Computed values

rev-vdW-DF2 gives the cyclo-CH2CH2CH2CH2CH2CH2CHCH adsorption structure on Cu(111) (remark: this method missed its lab check) an adsorption energy (negative values indicate binding) of -0.81 eV and a formation energy w.r.t. CH4(g) + H2(g) of 6.05 eV.
HSE06-D3//r2SCAN+rVV10 predicts that TiBr4 adsorbed on fluorinated α-Al2O3(0001), with 15.3 bridging F per nm² (coverage 0.73 per nm², intact) (remark: not checked against measurements) has an E_ads (negative for stable adsorption) of -0.62 eV.
HSE06-D3//r2SCAN+rVV10 predicts that SiH3(NMe2) adsorbed on fluorinated anatase TiO2(101), with 5.2 terminal F and 5.2 bridging F per nm² (non-dissociative adsorption, θ = 0.86 nm⁻²) (remark: not checked against measurements; the program warned about an electronic state; the gap nearly closes, so it's sensitive to the cell and method) has an E_ads (negative for stable adsorption) of -0.45 eV.
HSE06-D3//r2SCAN+rVV10 predicts that NEt3 adsorbed on β-Si3N4(0001) with 6.0 NH2 and 6.0 NH per nm² (non-dissociative adsorption, θ = 0.67 nm⁻²) (remark: not checked against measurements) has an E_ads (negative for stable adsorption) of -0.56 eV.
rev-vdW-DF2 gives MoCl5 on (1×1)-H/Ru(0001), H at fcc sites (non-dissociative adsorption, θ = 0.99 nm⁻²) (remark: not checked against measurements) an E_ads (negative for stable adsorption) of -0.66 eV.
rev-vdW-DF2 gives SiH2Cl2 on the Ni/Si-terminated (111) facet of NiSi after preadsorption of 1.9 Cp rings per nm² (A = 1.54 nm²) (remark: this method missed its lab check on clean surfaces; an adsorbed state may be short-lived) an adsorption energy (negative values indicate binding) of -0.46 eV.
HSE06-D3//r2SCAN+rVV10 gives SiH3(NMe2) adsorbed on bare α-quartz SiO2(0001), closed by siloxane bridges (coverage 0.70 per nm², intact) (remark: not checked against measurements) an E_ads (negative for stable adsorption) of -0.50 eV.
HSE06-D3//r2SCAN+rVV10 gives hydroxylated monoclinic ZrO2(-111) (4.5 bridging OH per nm²) with adsorbed H2 (non-dissociative adsorption, θ = 0.75 nm⁻²) (remark: not checked against measurements) an E_ads (negative for stable adsorption) of -0.19 eV.
r2SCAN+rVV10//rev-vdW-DF2 gives CH3CCH adsorbed on the Al/Sc termination of Al3Sc(111) (remark: the same calculation in rev-vdW-DF2 missed its lab check) an adsorption energy (negative values indicate binding) of -2.37 eV and a formation energy w.r.t. CH4(g) + H2(g) of 2.94 eV.
rev-vdW-DF2//r2SCAN+rVV10 gives (2,4-dimethylpentadienyl)(ethylcyclopentadienyl)ruthenium adsorbed on amorphous Si2N2O with 1.7 NH2, 3.4 OH and 3.4 NH per nm² (non-dissociative adsorption, θ = 0.85 nm⁻²) (remark: not checked against measurements; one small patch, and a learned potential made the glass; the surface is metastable, as it has a lower form) an E_ads (negative for stable adsorption) of -0.84 eV.
HSE06-D3//r2SCAN+rVV10 gives MeOH adsorbed on 4H-SiC(0001), with one OH on each top Si atom (non-dissociative adsorption, θ = 1.02 nm⁻²) (remark: not checked against measurements; an idealized termination) an E_ads (negative for stable adsorption) of -0.48 eV.
RPBE//rev-vdW-DF2 predicts that SiH3OCH3 adsorbed on the (10-12) facet of NbSi2 with Si as the terminating layer (remark: the same calculation in rev-vdW-DF2 missed its lab check; some starts fell apart, so it may be short-lived) has an adsorption energy (negative values indicate binding) of -0.26 eV and a formation energy referenced to gas-phase CH4, H2O, SiH4 and H2 of 0.52 eV.